First-principles data

r2SCAN+U predicts that As1 Ca1 Cr1 O5 (C2/c) has a highest phonon frequency of 883 cm-1, a mean phonon frequency of 397 cm-1, a Debye temperature of the mean phonon frequency of 762 K, a widest phonon gap of 50 cm-1, a zero point energy of 73.8 meV/atom and an isochoric specific heat at 298 K of 0.590 J/(g K).
r2SCAN+rVV10 gives Fe2TaTe3 (P21/m) a highest phonon frequency of 284 cm-1, a mean phonon frequency of 143 cm-1, a Debye temperature of the mean phonon frequency of 275 K, a widest phonon gap of 11 cm-1, a zero point energy of 26.6 meV/atom and an isochoric specific heat at 298 K of 0.211 J/(g K).
r2SCAN meta-GGA predicts that Cd1 Cl1 O3 V1 (Pnma) has a highest phonon frequency of 1055 cm-1, a highest longitudinal phonon frequency at gamma of 1055 cm-1, a mean phonon frequency of 327 cm-1, a Debye temperature of the mean phonon frequency of 627 K, a widest phonon gap of 70 cm-1 and a zero point energy of 60.8 meV/atom.
r2SCAN+U+rVV10 predicts that Cs₂NiO₂ (cesium nickel oxide) (I4/mmm) has a highest phonon frequency of 886 cm-1, a highest longitudinal phonon frequency at gamma of 886 cm-1, a mean phonon frequency of 199 cm-1, a Debye temperature of the mean phonon frequency of 383 K, a widest phonon gap of 453 cm-1 and a zero point energy of 37.1 meV/atom.